{"compound": "TiN", "space_group": "Fm3̄m", "system": "Pd dopant at an Ti lattice site, cation-plane coherent TB on (111),", "method": "r2SCAN meta-GGA", "Bader charge of Pd at the site nearest the fault plane [e]": 0.17, "distance between palladium and its closest atom, for Pd on the site nearest the fault plane [Å]": 2.319, "Bader charge on Pd in the bulk-like region far from the fault [e]": 0.28, "shortest bond length of Pd in the bulk-like region away from the fault [Å]": 1.996, "relaxation volume far from the fault [Å3]": 5.2}
{"compound": "Ru", "space_group": "Fm3̄m", "system": "Pd substituting for Ru at an intrinsic stacking fault (ISF) on (111)", "method": "r2SCAN (VASP)", "Bader charge of Pd at the site nearest the fault plane [e]": -0.2, "minimum Pd–Ru separation for the site nearest the fault plane [Å]": 2.668, "distance of the Pd atom from its nominal position when occupying the site nearest the fault plane [Å]": 0.03, "Bader charge on Pd in the bulk-like region far from the fault [e]": -0.2, "d_min(Pd–Ru) far from the fault [Å]": 2.715, "Pd off-site displacement (far from the fault plane) [Å]": 0.00}
{"compound": "one Pd atom on free-standing monolayer 1H-MoSe2 with a vacancy of one Mo and three of its Se neighbours (cut from the upper face)", "system": "where it lands from below", "method": "r2SCAN+rVV10", "q_Bader(Pd) [e]": -0.02, "m_Hirshfeld(Pd) [μ_B]": 0.00, "total spin moment M_tot [μ_B]": 0, "shortest Pd–Se distance d_min [Å]": 2.40, "shortest Pd–Mo distance d_min [Å]": 2.73}
{"compound": "TiSi2", "space_group": "Fddd", "system": "interstitial Pd", "method": "r2SCAN meta-GGA", "Pd Bader charge [e]": -2.10, "atomic magnetic moment of palladium [μ_B]": 0.0, "relaxation volume [Å3]": 26.1, "closest Pd-Si contact [Å]": 2.21, "closest Pd-Ti contact [Å]": 2.64}
{"compound": "single Pd atom on free-standing monolayer 1H-TaS₂ with one S of the top layer substituted by O", "system": "as adsorbed, incident from above", "method": "rev-vdW-DF2", "q_Bader(Pd) [e]": 0.24, "m_Hirshfeld(Pd) [μ_B]": 0.00, "total spin moment M_tot [μ_B]": 0, "shortest Pd–S distance d_min [Å]": 2.32, "shortest Pd–Ta distance d_min [Å]": 2.83}
{"compound": "one Pd atom on free-standing monolayer h-BN with a single B vacancy, at 2% biaxial tension", "system": "relaxed adsorption geometry", "method": "r2SCAN+rVV10", "q_Bader(Pd) [e]": 0.81, "m_Hirshfeld(Pd) [μ_B]": 0.50, "total spin moment M_tot [μ_B]": 1, "shortest Pd–N distance d_min [Å]": 1.90}